First-principles data

formula  case  theory  remark  result
gas-phase reaction Rh(MeCp)(cod) + H2 → RhH(cod) + MeCpH  cod: 1,5-cyclooctadiene  PBE0-D3(BJ)  -  magnitude of the transition state's imaginary frequency 1098 cm-1; H-H distance in the transition state (breaking bond) 1.177 Å; Rh-C distance in the transition state (breaking bond) 2.718 Å; C-H distance in the transition state (forming bond) 1.437 Å; Rh-H distance in the transition state (forming bond) 1.633 Å
the Ru vacancy on hcp Ru(11-20)  in a larger cell of 160 sites, ideal cut  RPBE  not checked against measurements; uses lower magnetic states in which it wasn't relaxed; this ideal face wouldn't be stable in equilibrium  formation energy (against the bulk) 0.26 eV
aqueous conversion of [Cu(C7H5O2)(H2O)5]⁺ (octahedral, doublet, ligand bound by 1 carboxyl O) to [Cu(C7H5O2)(H2O)3]⁺ (square pyramidal, doublet, ligand bound by 2 carboxyl O)  balanced by liquid water; ligand, in any protonation state: benzoate  PBE0-D3(BJ)/SMD//B3LYP-D4 with no outer waters  not checked against measurements  standard Gibbs energy change at 25 °C 3.2 kJ/mol
HfO₂ (polar orthorhombic Pca2₁) doped with Ca on 3.12% of the cation sublattice and charge-balanced by vacancies on 1.56% of O sites  (001) film, ε_xx = ε_yy = -3%, single SQS cell (Hf₃₁CaO₆₃)  r2SCAN+rVV10  -  effective coordination number of Ca 5.8; mean bond length of Ca 2.261 Å; effective coordination number of Hf 6.7; mean bond length of Hf 2.104 Å; effective coordination number of O 3.4; mean bond length of O 2.104 Å
aqueous cleavage of the Si-O bond of Si(OH)F2-OH by OH⁻  3 extra explicit H2O, [etchant] = 1 M, associative pathway  r2SCAN-D4/SMD//B3LYP-D4  this method missed its lab check; the change with temperature is unreliable  log10 of the Eyring rate per bond in s⁻¹ (80 °C, 1 mol/L of etchant) 3.5
H-covered Si(001)-2×1, strained by +3.0% in its plane  reaction H* + H* → H2(g) (recombinative desorption) with one atom from each of two neighbouring top atoms that aren't dimerised (SiH-H and SiH-H), 2.51 nm² cell  ωB97M-V//r2SCAN+rVV10  r2SCAN+rVV10 missed its lab check on barriers; a lower path may exist  activation barrier 3.11 eV; reverse barrier (from the adsorbed products) 2.74 eV
In-Ga-Zn oxide (amorphous, 3:1:1 metal atomic ratio)  O atom (bonded to 3 Ga; 2.84 Å from the defect) at an O vacancy (charge +2; the missing O was bonded to 2 In and 2 Zn; nearest metals Zn at 2.2 Å, Zn at 2.7 Å, In at 2.9 Å, Ga at 3.1 Å and Ga at 3.1 Å)  DFT (r2SCAN)  such values missed their lab check; a learned potential made the glass  quadrupole coupling C_Q of ¹⁷O 5.52 MHz; field-gradient asymmetry η 0.10
zircon-type ZrSiO₄  F(O)  hybrid DFT (HSE06)  the host's gap may be too narrow; this method missed its lab check  transition level above valence band (+1/-1) 5.43 eV; transition level below conduction band (+1/-1) 1.02 eV